formula, symmetry, case, observed, theory, electron affinity [eV]
GeBi₂Te₄, R3̄m, "nanosheet, 2 layers", -, LDA, 4.54
corundum-type In₂O₃, -, "(0001)-oriented surface, 12.3 Å film", In2O3 (Ia-3): electron affinity 4.5 eV, r2SCAN+rVV10, 4.88